Simulation summary

With DFT-HSE06, we obtain for the Sc–Li complex (Sc_Al–Li_Al) in wurtzite aluminium nitride (charge 0, spin 1, about Cs symmetry, nucleus: Li with 4 N at 1.91 to 2.16 Å, part of the defect, 2.15 Å from the atom with the most spin) a ⁷Li Fermi contact coupling A_iso of -4.46 MHz, an anisotropic ⁷Li hyperfine constant b (A∥ = a + 2b) of -1.58 MHz, an e²qQ/h for ⁷Li of 0.33 MHz, an asymmetry parameter of the electric-field-gradient (EFG) tensor of 0.45, an integrated spin magnetization in the atom's Voronoi volume of 0.068 electrons and a s contribution to the site's PAW-sphere spin magnetisation of -0.001 electrons.
With PBEsol on HSE06 geometries, we obtain for the Sc–Li complex (Sc_Mg–Li_Mg) in magnesium monoxide (Fm-3m, cubic) (charge +1, spin 1/2, about Cs symmetry, nucleus: Li with 6 O at 1.95 to 2.32 Å, part of the defect, 2.32 Å from the atom with the most spin) (remark: HSE06, which gave the structure, may spread the hole too far) a ⁷Li Fermi contact coupling A_iso of -2.05 MHz, an anisotropic ⁷Li hyperfine constant b (A∥ = a + 2b) of 0.79 MHz, an e²qQ/h for ⁷Li of -0.04 MHz and an integrated spin magnetization in the atom's Voronoi volume of 0.001 electrons.
With DFT-HSE06, we obtain for Li on Ga's site next to interstitial Li in β-Ga2O3 (C2/m) (charge 0, spin 1/2, on the Ga site with 4 O at a mean 1.84 Å, about C1 symmetry, nucleus: Li with 3 O at 1.79 to 1.95 Å, 1 Li at 2.24 Å and 1 Ga at 2.49 Å, part of the defect, 3.14 Å from the atom with the most spin) (remark: a lower, rearranged state exists) a ⁷Li Fermi contact coupling A_iso of -0.04 MHz, an anisotropic ⁷Li hyperfine constant b (A∥ = a + 2b) of 0.77 MHz and an integrated spin magnetization in the atom's Voronoi volume of 0.000 electrons.
Calculations on the Li–Al complex (Li_Zn–Al_Zn) in indium gallium zinc oxide (P2/m, monoclinic) (Ga and Zn ordered in rows, charge +1, spin 1/2, about C1 symmetry, nucleus: Li with 4 O at 1.92 to 2.04 Å, part of the defect, 2.01 Å from the atom with the most spin) with DD-PBE0 on HSE06 geometries yield a ⁷Li Fermi contact coupling A_iso of -3.16 MHz, an anisotropic ⁷Li hyperfine constant b (A∥ = a + 2b) of 2.63 MHz, an e²qQ/h for ⁷Li of -0.14 MHz and an integrated spin magnetization in the atom's Voronoi volume of -0.004 electrons.